the P21/c phase of ZrO2 (in-plane lattice fixed to the polar phase's (001) plane at +1% biaxial strain, most stable orientation of this phase) was studied in r2SCAN+rVV10, where its mean Zr charge state from Bader partitioning, positive for electron loss equals 2.68 e and its mean O charge state from Bader partitioning, positive for electron loss equals -1.34 e.